r2SCAN gives RhPt (R-3m) a crystal density of 17.05 g/cc, a formation energy ΔEcp relative to the most competing phases of 26 meV per atom, an E_coh per atom of 5.56 eV/atom and a DOS at EF of 1.64 per eV per atom. r2SCAN+rVV10 predicts that XeF2 (I4/mmm) has a crystal density of 4.65 g/cc, a formation energy ΔEcp relative to the most competing phases of -22 meV per atom and an E_coh per atom of 1.29 eV/atom. In experiments on it, the density is 4.32 g/cm³ (tetragonal, single crystal, from unit cell, X-ray and neutron diffraction). PBEsol gives InSnF₆ (R3̄, no. 148) a crystal density of 3.97 g/cc, a formation energy ΔEcp relative to the most competing phases of 80 meV per atom and a DOS at EF of 0.17 per eV per atom. r2SCAN+U gives VO(OH) (Pc) a crystal density of 4.19 g/cc and a formation energy ΔEcp relative to the most competing phases of 13 meV per atom. Experimentally, VO(OH) (montroseite, Pnma) has a density of 4 g/cm³. r2SCAN gives SmOF (R-3m) a crystal density of 7.23 g/cc and a formation energy ΔEcp relative to the most competing phases of -50 meV per atom. Experiment gives SmOF (phase not stated) a density of 7.17 g/cm³. r2SCAN gives LaBiMgSiO₆ (P2₁, no. 4) a crystal density of 7.37 g/cc, a formation energy ΔEcp relative to the most competing phases of 85 meV per atom and an E_coh per atom of 5.72 eV/atom. r2SCAN gives Fe4AlSi3 (P4/mmm) a crystal density of 6.66 g/cc, a formation energy ΔEcp relative to the most competing phases of 16 meV per atom, an E_coh per atom of 4.81 eV/atom and a DOS at EF of 0.28 per eV per atom. HSE06 gives Ru₂B (Pnnm, no. 58) a crystal density of 10.20 g/cc. r2SCAN gives Mo7N6 (R-3m) a crystal density of 9.23 g/cc, a formation energy ΔEcp relative to the most competing phases of 35 meV per atom, an E_coh per atom of 5.71 eV/atom and a DOS at EF of 0.46 per eV per atom. r2SCAN gives Ta₂BC (Cmcm, no. 63) a crystal density of 14.12 g/cc, a formation energy ΔEcp relative to the most competing phases of 47 meV per atom, an E_coh per atom of 8.13 eV/atom and a DOS at EF of 0.33 per eV per atom. r2SCAN predicts that ThMgSbN (P4/nmm) has a crystal density of 7.25 g/cc, a formation energy ΔEcp relative to the most competing phases of -50 meV per atom and an E_coh per atom of 5.06 eV/atom. r2SCAN gives Ga₄As₃P (P4̄3m, no. 215) a crystal density of 5.03 g/cc, a formation energy ΔEcp relative to the most competing phases of 5 meV per atom and an E_coh per atom of 3.39 eV/atom. r2SCAN gives Ca₃YB₈O₁₅N (P6₃, no. 173) a crystal density of 3.64 g/cc, a formation energy ΔEcp relative to the most competing phases of 120 meV per atom and an E_coh per atom of 6.61 eV/atom. r2SCAN gives GaVO₄ (Cmcm, no. 63) a crystal density of 4.46 g/cc, a formation energy ΔEcp relative to the most competing phases of -16 meV per atom and an E_coh per atom of 5.45 eV/atom.